When Cl substituting for Al at the metastable form of the coincidence interface of NiAl(110) with N-terminated wurtzite AlN(000-1) (solute at its lowest-energy site, one per 0.93 nm², with AlN strained 3.7% and -2.7% to fit a 8:11 surface-cell match at 12.4° rotation) is calculated with r²SCAN (remark: an idealized interface, with no sites tried inside the AlN; the clean interface may be only metastable), the d_min(Cl-Ni) at the Cl solute is 2.26 angstrom, the d_min(Cl-Al) at the Cl solute is 2.75 angstrom, the d_min(Cl-N) at the Cl solute is 3.01 angstrom, the QTAIM charge of the Cl solute is -0.67 e and the Voronoi polyhedral volume of the Cl solute atom is 17.0 Å^3.
We ran r²SCAN on NiSi (MnP-type), (101) twin boundary, Cl on Si site (solute at its minimum-energy site, area per solute 1.01 nm²) and found that its d_min(Cl-Ni) at the Cl solute is 2.24 angstrom, its d_min(Cl-Si) at the Cl solute is 3.03 angstrom, its QTAIM charge of the Cl solute is -0.54 e and its Voronoi polyhedral volume of the Cl solute atom is 15.0 Å^3.